{"compound": "MgK2Rb2P2", "space_group": "R-3m, rhombohedral", "system": "same cell size and shape as Rb2K2CdP2", "method": "GGA-PBEsol", "elastic constant C33 [GPa]": 37.89, "elastic constant C44 [GPa]": 5.02, "Poisson's ratio (Hill average)": 0.307, "longitudinal speed of sound in a polycrystal [km/s]": 3.496, "transverse speed of sound in a polycrystal [km/s]": 1.847, "elastic Debye temperature [K]": 184.2}
{"compound": "AlCuBr4", "space_group": "I-4, tetragonal", "system": "same cell size and shape as CuGaBr4", "method": "r²SCAN", "elastic constant C33 [GPa]": 22.62, "elastic constant C44 [GPa]": 11.96, "Poisson's ratio (Hill average)": 0.210, "longitudinal speed of sound in a polycrystal [km/s]": 2.272, "transverse speed of sound in a polycrystal [km/s]": 1.377, "elastic Debye temperature [K]": 146.2}
{"compound": "Mn2P", "space_group": "P6_3/mmc, hexagonal", "method": "HISS", "elastic constant C33 [GPa]": 474.9, "elastic constant C44 [GPa]": 136.1, "Poisson's ratio (Hill average)": 0.287, "longitudinal speed of sound in a polycrystal [km/s]": 7.521, "transverse speed of sound in a polycrystal [km/s]": 4.113, "elastic Debye temperature [K]": 618.2}
{"compound": "Ru3Ti5", "space_group": "P4/mmm, tetragonal", "method": "HISS", "elastic constant C33 [GPa]": 367.9, "elastic constant C44 [GPa]": 103.3, "Poisson's ratio (Hill average)": 0.262, "longitudinal speed of sound in a polycrystal [km/s]": 6.918, "transverse speed of sound in a polycrystal [km/s]": 3.928, "elastic Debye temperature [K]": 530.4}
{"compound": "VTlBa2O6", "space_group": "R-3, rhombohedral", "system": "same cell size and shape as Ba2TlNbO6", "method": "HSE", "remark": "doubtful", "elastic constant C33 [GPa]": 183.5, "elastic constant C44 [GPa]": 42.66, "Poisson's ratio (Hill average)": 0.300, "longitudinal speed of sound in a polycrystal [km/s]": 4.850, "transverse speed of sound in a polycrystal [km/s]": 2.591, "elastic Debye temperature [K]": 351.1}
{"compound": "RhW5", "space_group": "P4/mmm, tetragonal", "method": "GGA-PBEsol", "elastic constant C33 [GPa]": 384.3, "elastic constant C44 [GPa]": 124.0, "Poisson's ratio (Hill average)": 0.357, "longitudinal speed of sound in a polycrystal [km/s]": 4.905, "transverse speed of sound in a polycrystal [km/s]": 2.316, "elastic Debye temperature [K]": 311.6}
{"compound": "In2Au2AgNi", "space_group": "P3m1, trigonal", "method": "GGA-PBEsol", "elastic constant C33 [GPa]": 139.7, "elastic constant C44 [GPa]": 15.54, "Poisson's ratio (Hill average)": 0.442, "longitudinal speed of sound in a polycrystal [km/s]": 3.271, "transverse speed of sound in a polycrystal [km/s]": 1.052, "elastic Debye temperature [K]": 138.0}
{"compound": "TaLaSr2O6", "space_group": "R-3, rhombohedral", "method": "GGA-PBEsol", "elastic constant C33 [GPa]": 184.3, "elastic constant C44 [GPa]": 38.61, "Poisson's ratio (Hill average)": 0.335, "longitudinal speed of sound in a polycrystal [km/s]": 5.425, "transverse speed of sound in a polycrystal [km/s]": 2.705, "elastic Debye temperature [K]": 366.1}